RbCdF3 (Pm-3m): calculated and measured properties

### Bulk modulus
| source | value | notes |
|---|---|---|
| SevenNet-0 (machine-learned potential) | 54.04 GPa | calculated |
| RPBE | 46.78 GPa | calculated |
| DFT-PBE | 54.95 GPa | calculated |
| experiment | 61.4 GPa | perovskite (cubic), 298 K, adiabatic, ultrasonic pulse |

### Density
| source | value | notes |
|---|---|---|
| DFT-PBE | 4.636 g/cm³ | calculated |
| r2SCAN+rVV10 | 5 g/cm³ | calculated |
| experiment | 4.971 g/cm³ | perovskite (cubic), 298 K, X-ray |